DFT results

Crystal & System & Functional & Remark & Log10 of the rate constant of the reaction from the adsorbed state in s⁻¹ (250 °C) \\
\hline
bare Mo(110) slab & reaction Mo(CO)6 → Mo(CO)5* + CO* at a full inhibitor layer of pivalic acid (bound by tBuCOOH → C5H9O* + O* + ½ H2; 2.6 per nm²), supercell area 1.54 nm², p$_{gas}$ = 10 Pa & transition-state theory on rev-vdW-DF2//r2SCAN+rVV10 & not checked against measurements; with estimated vibrations & -15.9 \\